First-principles data

Hf_1 on Ti(0001)
functional: transition-state theory on r²SCAN+rVV10 with PBEsol's prefactor
remark: this method missed its lab check on barriers; only a scale, as the barrier is under 3 kT
rate per path of hopping in the easiest direction (25 °C): 2e+11 s⁻¹
rate per path of hopping in the easiest direction (100 °C): 2.9e+11 s⁻¹
rate per path of hopping in the easiest direction (250 °C): 4.3e+11 s⁻¹
rate per path of hopping in the easiest direction (400 °C): 5.4e+11 s⁻¹

C_1 on Ag(100)
functional: transition-state theory on r²SCAN+rVV10
remark: this method missed its lab check on barriers; the saddle lies beneath the surface; the prefactor is assumed, and may be tenfold off
rate per path of hopping in the easiest direction (25 °C): 0.0015 s⁻¹
rate per path of hopping in the easiest direction (100 °C): 2.6 s⁻¹
rate per path of hopping in the easiest direction (250 °C): 14000 s⁻¹
rate per path of hopping in the easiest direction (400 °C): 1.7e+06 s⁻¹